Calculated properties

Co<sub>2</sub>AlRh<sub>3</sub>Se<sub>2</sub>S<sub>6</sub> (space group R-3m), double counting: following, bands: r2scan, kelvin: 600, wavelength: 633 | r2SCAN+DMFT at 600 K with no U on the anions | reflectance at 633 nm by DMFT: 38 % | absorption coefficient at 633 nm by DMFT: 26.6 per μm | photon energy at which an insulator's absorption reaches 5 per μm by DMFT: 1.1 eV | solar absorptance of an insulator's 200 nm film by DMFT: 84 %
Ni<sub>3</sub>MnO<sub>6</sub> (space group P-1), double counting: following, bands: r2scan, kelvin: 600, wavelength: 633 | r2SCAN+DMFT at 600 K with no U on the anions | reflectance at 633 nm by DMFT: 29 % | absorption coefficient at 633 nm by DMFT: 22.5 per μm | photon energy at which an insulator's absorption reaches 5 per μm by DMFT: 0.7 eV | solar absorptance of an insulator's 200 nm film by DMFT: 92 %